Simulation summary

According to B3LYP-D4/C-PCM with no outer waters, the [Ag(C2H3N3)(H2O)2]⁺ cation in water (distorted T-shaped, singlet, ligand bound by 1 ring N, protonated at ring N; ligand, in any protonation state: 1,2,4-triazole) has a r(O–H) for the most positive H of 0.971 Å, a zero-point energy of 284.4 kJ mol⁻¹ and a number of atoms directly bonded to the silver atom of 3.

At the RPBE//r²SCAN+rVV10 level, the etch step (*O)2SiF2 + H2O(g) + H2O(g) → (*O)SiF2(OH) + *OH + H2O(g) (H2O breaking the Si-O back bond, with a second H2O as the proton's relay; once the site has reacted with 1 HF) on amorphous SiO2 with 4.1 OH per nm² (at the Si that starts bonded to F at 1.57, F at 1.58, O at 1.60 and O at 1.61 Å, whose 1.61 Å bond breaks, 1.45 nm² cell) (remark: r2SCAN+rVV10 missed its lab check on barriers; one patch of a glass that a learned potential made; one site of one small amorphous model; the surface is metastable, as it has a lower form) shows a ΔE‡ relative to the adsorbed reactants of 1.34 eV, a transition-state energy relative to the separated reactants of 0.62 eV and an overall barrier height (greatest energy of any state above any preceding one, desorption steps included) of 1.34 eV.